First-principles data

## orthorhombic VIr
DFT (r2SCAN) results
ΔEf: -0.6 eV per atom

## MgGaNO (Pca21), (100) surface, 11.2 Å film
DFT (PBEsol) results
calculated electronic band gap: 1.6 eV

## Sr3Zn8Ga3 (P-1), neutral Ga vacancy (5-fold site), 28-atom cell, from the pure elements
SevenNet-0 (machine-learned potential) results
formation energy: 1.0 eV

## GaAl4As5 (I-4m2)
PET-OMAD-S (machine-learned potential) results
average volume per atom: 23 Å³ per atom

## double perovskite Sr2CoMoO6 (I4/m, no. 87)
WC results
remark: not the ground state
electronic density of states near the Fermi level (within about 0.4 eV): 0.328 states/eV per atom
spin polarisation of the electronic states near the Fermi level: -79.31 %
maximum local spin moment: 2.599 Bohr magnetons

## trigonal Cl6 Na1 Rb2 Rh1 (P-3m1, no. 164), (10-10) facet, film thickness 18.0 Å
DFT (LDA) results
electron affinity (EA): 3.7 eV

## Ag1 Pt2 Zn2, (100) slab, approximately 7 Å thick, indexed in the ordered unit cell, with Ni on the outermost Pt sites
hybrid DFT (HSE06) results
electronic density of states near the Fermi level (within about 0.2 eV): 0.301 states/eV per atom

## tetragonal B1 Mg3 N3 (P4/mmm, no. 123), Au atom occupying a Mg lattice site (Au_Mg) (5-fold site), substituted fraction x = 1/24
DFT (PBEsol) results
maximum local spin moment: 0.135 Bohr magnetons

## tetragonal Hf1 Pd6 Sc1 (P4/mmm, no. 123)
vdW-DF-C09 results
remark: doubtful
electronic density of states near the Fermi level (within about 0.4 eV): 0.324 states/eV per atom

## monoclinic Ga4 Mg2 Y1 (C2/c, no. 15), (1 0 0) facet, film thickness 8.1 Å
DFT (LDA) results
calculated electronic band gap: 0.0 eV

## tetragonal Ir4 Pt5 (I4/mmm, no. 139), (1 0 0) facet, film thickness 8.2 Å
DFT (r2SCAN) results
specific surface energy: 2.3 J/m²

## tetragonal Al5 As6 In1 (P-4m2, no. 115), S atom occupying an As lattice site (S_As) (site 2 of 3), substituted fraction x = 1/12
hybrid DFT (HSE06) results
calculated maximum bandgap in the neighbourhood of the Fermi energy: 1.488 eV
calculated HOMO-LUMO gap: 0.000 eV

## monoclinic Ca1 Cu1 La1 Te3 (P21/m, no. 11), (1 1 0) facet, film thickness 7.7 Å
hybrid DFT (HSE06) results
calculated smallest valence-to-conduction band gap at the same k-point: 1.983 eV

## hexagonal B3 Fe2 (P63/mmc, no. 194), Ni atom occupying a Fe lattice site (Ni_Fe), 25% Ni doping
DFT (LDA) results
electronic density of states near the Fermi level (within about 0.4 eV): 0.413 states/eV per atom

## Ta3MoS6Se2 (Imm2), N substituting for S (site 2 of 3), 1 in 12
DFT (LDA) results
electronic density of states near the Fermi level (within about 0.4 eV): 0.479 states/eV per atom

## orthorhombic Ag1 Cu1 S4 Sb1 (Imma, no. 74), neutral vacancy on the Ag sublattice (V_Ag), 28 atoms/cell
DFT (PBEsol) results
electronic density of states near the Fermi level (within about 0.4 eV): 0.404 states/eV per atom

## In2AlPSb2 (P3m1), neutral Sb vacancy (site 2 of 4), 48-atom cell, from the pure elements
DFT (r2SCAN) results
remark: doubtful
formation energy: 2.1 eV

## fergusonite YTaO4 (C2/c, no. 15), Na atom occupying an Y lattice site (Na_Y), substituted fraction x = 1/4
mBJ results
total spin magnetic moment of the cell: 2 Bohr magnetons
maximum local spin moment: 0.526 Bohr magnetons

## Hf2W2C3Si (P63/mmc)
DFT (r2SCAN) results
electronic density of states near the Fermi level (within about 0.4 eV): 0.338 states/eV per atom

## monoclinic F2 O1 Re1 (C2/m, no. 12), two-dimensional crystal, thickness of 2 layers
rVV10 results
cleavage energy: 0.3 J/m²

## monoclinic Ag1 Fe2 Pd8 (C2/m, no. 12), (1 0 0) facet, film thickness 6.6 Å
DFT (r2SCAN) results
workfunction: 4.5 eV

## monoclinic O2 Ti5 (C2/c, no. 15)
hybrid DFT (HSE06) results
remark: doubtful: it includes the strain energy of another functional's geometry
ΔEf: -1.7 eV per atom

## monoclinic Hf6 N7 Zr1 (C2/m, no. 12), neutral H at an interstitial site (H_i), 42 atoms/cell
r²SCAN+SOC results
electronic density of states near the Fermi level (within about 0.4 eV): 0.289 states/eV per atom

## orthorhombic Ag2 Al1 Ca5 (Fmmm, no. 69), Sn atom occupying an Al lattice site (Sn_Al), substituted fraction x = 1/4
hybrid DFT (HSE06) results
electronic density of states near the Fermi level (within about 0.4 eV): 0.541 states/eV per atom

## Al3 Ti2, (100) slab, approx. thickness: 8 Å, orientation: {110} (parent cubic basis), substitution: Si for outermost Al
hybrid DFT (HSE06) results
calculated electronic band gap: 0.0 eV

## rhombohedral As2 Ge1 Te4 (R-3m, no. 166), W atom occupying a Ge lattice site (W_Ge), substituted fraction x = 1/4
r²SCAN+rVV10 results
unit-cell parameter a: 4.099 Å
lattice constant c: 39.91 Å
average distance from the dopant site to its 6 nearest neighbors: 2.784 Å
ΔV_atom/V_atom: -0.346 %

## monoclinic Cu11 Sb3 (Pm, no. 6), Co atom occupying a Cu lattice site (Co_Cu) (site 6 of 6), substituted fraction x = 1/22
DFT (r2SCAN) results
electronic density of states near the Fermi level (within about 0.4 eV): 0.252 states/eV per atom
spin polarisation of the electronic states near the Fermi level: -8.08 %
maximum local spin moment: 1.762 Bohr magnetons

## SrEu2Ag6Si6 (Fmmm)
MACE-MPA-0 (machine-learned potential) results
G_Hill: 37.20 GPa
polycrystalline Young's modulus (Hill): 95.26 GPa
highest Γ-point phonon frequency of the simulation cell: 411.7 cm^-1
formation energy referenced to the I4/mmm phases of EuAg2Si2 and SrAg2Si2: 2.914 meV per atom
polycrystalline Poisson's ratio ν (Hill average): 0.280
aggregate compressional wave velocity VP: 4.290 km s⁻¹

## tetragonal Ba2 O9 V5 (P4/mmm, no. 123)
DFT (LDA) results
electronic density of states near the Fermi level (within about 0.4 eV): 0.402 states/eV per atom

## orthorhombic Co1 Pt5 (Cmmm, no. 65), (0 1 0) facet, film thickness 5.8 Å
DFT (r2SCAN) results
specific surface energy: 1.8 J/m²

## monoclinic As5 Ga3 In3 P1 (Cm, no. 8), Zn atom occupying a Ga lattice site (Zn_Ga) (site 2 of 3), substituted fraction x = 1/9
DFT (r2SCAN) results
remark: doubtful
energy of substitution: 0.7 eV

## tetragonal Ir5 Rh1 Ti2 (I4/mmm, no. 139)
DFT (LDA) results
remark: doubtful: it includes the strain energy of another functional's geometry
ΔEf: -0.7 eV per atom